DFT results

MS0 gives a neutral Se-on-Sn antisite in HfSn2Se6 (P-3m1) (36-atom cell) a calculated widest gap near the Fermi level of 0.810 eV and a calculated gap between filled and empty levels of 0.810 eV.
SG4 gives a neutral Zn vacancy (site 2 of 3) in La2CuZn4Al3 (P-4m2) (30-atom cell, from the pure elements) (remark: doubtful: it includes the strain energy of another functional's geometry) a defect formation energy of 1.42 eV.